Simulation summary

crystal; case; functional; remark; E_TS relative to the gas-phase reactant [eV]
*CH₃OH → *CH₂OH + *H on PF₃*-precovered Ru(0001), 2.9 PF₃* nm⁻²; supercell area of 1.02 nm²; RPBE//rev-vdW-DF2; any barrier to entering the layer is left out; 0.77